Calculated properties

formula  symmetry  case  method  remark  result  lab value
TiVCo6N2  Fm-3m  -  PBEsol  -  enthalpy of formation -0.17 eV per atom  -
CaN2  I4/mmm  (100) surface, 7.1 Å film  PBE+D4  doubtful: it includes the strain energy of another functional's geometry  γ_surf 0.74 J/m^2  -
Ru3Pt  Imm2  (100) surface, 8.1 Å film  PBEsol  -  DOS within ~0.2 eV of E_F 1.488 states/eV per atom  -
(11-20) ilmenite CdSnO3 surface  R-3  8.2 Å film  PBEsol  -  calculated band gap E_g 1.24 eV  bulk CdSnO3 (ilmenite, R-3): band gap 3.07 eV